Calculated properties

Q: What does r²SCAN+D3(BJ) give for a sheet of SnAu2F8 in P-1 (1 layer)?
A: The ΔE_f is -1.67 eV atom⁻¹.

Q: What does r²SCAN give for neutral Ti on the Mo site (TiMo) (site 2 of 2) in trigonal Ti2SiMoC4 in P3m1, no. 156 (48-atom cell)?
A: The near-Fermi-level density of states (DOS, window half-width ≈ 0.4 eV) is 0.361 states/eV per atom.

Task: estimate the GGA-PBEsol result for a (100)-oriented tetragonal Y-Ni-Al compound YNi2Al2 surface in I4/mmm, no. 139 (3.9 Å film).
Answer: surface energy γ 1.75 J/m²

Task: estimate the r²SCAN+D3(BJ) result for a neutral Pt monovacancy (VPt) (site 1 of 2) in triclinic Ta2TiPt2Se10 (tantalum titanium platinum selenide) in P1, no. 1 (30-atom cell).
Answer: average nearest-neighbor outward relaxation at the defect site -0.043 Å and greatest distance moved by any host atom 0.584 Å